Simulation summary

Al1 Pd4 (I4/m, No. 87); PET-OMat-S (machine-learned potential); volume: 15.0 Å³/atom
ordered Ti₀.₂₅Zr₀.₇₅S₁.₅Se₀.₅ (R3̄m, No. 166); DFT (r2SCAN); elastic constant C33: 101.7 GPa; elastic constant C44: 30.13 GPa; Poisson's ratio (Hill average): 0.234; longitudinal speed of sound in a polycrystal: 4.646 km/s; transverse speed of sound in a polycrystal: 2.739 km/s; elastic Debye temperature: 315.3 K
S1 Se3 Sn1 Zr1, sheet, +2% uniaxial strain in its plane, at right angles to a shortest lattice vector, other dimensions held; DFT (r2SCAN); mean distance to the nearest neighbour: 2.577 Å; height between the outermost atoms: 3.133 Å; shortest distance from Sn to its first shell of neighbours: 2.590 Å; longest distance from Sn to its first shell of neighbours: 3.264 Å
PtPd2In (P4/mmm); DFT (PBEsol); lowest optical phonon at the zone centre (negative if imaginary): 111.1 cm⁻¹